We ran PBEsol on Lu₃ZnC [No. 221] and found that its net magnetic moment μ is 0.19 μB/atom.